Computed values

With ωB97M-V/SMD//B3LYP-D4, we obtain for TS1 for aqueous H2O2 oxidation of the Zn-Se bond in the ZnSe cluster Zn(OH)(H2O)2-SeH (3 further explicit waters, etchant at 1 mol/L, multistep oxidation; at this point: Zn-O forms) a Zn-Se WBO (bond to leaving group) of 0.42, an IAO charge on the central Zn atom of 1.45 e and an intrinsic atomic orbital (IAO) charge of the departing selenium of -0.71 e.